compound & case & theory & remark & result \\
\hline
baddeleyite-type hafnium dioxide & substitutional Se on the O site, O sublattice position coordinated by 3 Hf atoms, mean separation 2.08 Å, total spin magnetization 0 μB (charge state +2), 1 μB (charge state +1) & HISS & it has rearranged away from the named sites; one charge is never the lowest (negative U) & ΔQ (+2/+1) 4.86 amu^½ Å; largest single-atom relaxation between charge states +2 and +1 0.36 Å \\
amorphous InGaZnO₄ with a low mass density of 5.24 g cm⁻³ & O atom (neighbours Ga at 1.86 Å (which has 3 O), In at 2.12 Å (5 O), In at 2.19 Å (5 O); 3.13 Å from the defect) at an O vacancy (charge 0; the missing O was bonded to 1 In, 1 Ga and 2 Zn; nearest metals Ga at 1.5 Å, In at 1.9 Å, Zn at 2.4 Å, Zn at 2.5 Å and Zn at 3.6 Å) & DFT (r2SCAN) & not checked against measurements; a learned potential made the glass; with the core hole its sign may differ & initial-state O 1s core-level binding energy shift relative to the O average in the defect-free film 0.29 eV; initial-state oxygen 1s core-electron binding energy minus that of the same atom without the defect -0.24 eV \\
dried amorphous SiO2, with strained, exposed Si and 1.4 free OH per nm² & Si atom (in Cl5Si2; bonded to 2 Cl and Si, and to O of the surface) of reacted Si2Cl6 (split into Cl5Si2 (on O) and Cl (on Si)), coverage 0.69 per nm² & r²SCAN+rVV10 & one small patch, and a learned potential made the glass; the surface is metastable, as it has a lower form; other products may be lower & d_min(Si–Cl) 2.04 Å; length of the longest silicon–chlorine bond 2.05 Å; internuclear distance of the silicon-silicon bond 2.36 Å; adsorbate–substrate bond distance d(Si–O) 1.61 Å; height above the topmost non-hydrogen atom of the adsorbate-free surface 0.5 Å \\
reaction RuO(Cp)* → Ru(Cp)* + O* on Ru(10-11) & - & RPBE//rev-vdW-DF2 & this method puts whole depositions too far uphill & ΔE of reaction with adsorbates at infinite separation -0.65 eV \\
CH₃CH(CH₃)OH adsorbed on the Mo(110) surface at an ethylbenzene precoverage of 1.7 nm⁻² & 1.75 nm² cell, PhEt: ethylbenzene & r²SCAN+rVV10//rev-vdW-DF2 & the same calculation in rev-vdW-DF2 missed its lab check on clean surfaces; the search may have missed a lower arrangement of the layer; the clean surface's cell may differ in width & ΔE_ads relative to the clean surface (positive = weaker adsorption) 0.26 eV \\